Computed values

amorphous SiO2 with 4.1×10¹⁴ OH/cm², reaction O-H* + APTES → O-Si(OEt)2(C3H8N)* + EtOH (APTES = (3-aminopropyl)triethoxysilane), supercell area of 1.45 nm² by optB88-vdW//r²SCAN+rVV10 (remark: not checked against measurements; one patch of a glass that a learned potential made; the slab has a lower form) → reaction energy with the products still adsorbed, referenced to the separated reactants -1.48 eV, ΔE, separated reactants → separated products -1.13 eV, reaction energy from the separated reactants to the separated products, with the surface annealed -1.31 eV, byproduct desorption energy, E_des 0.35 eV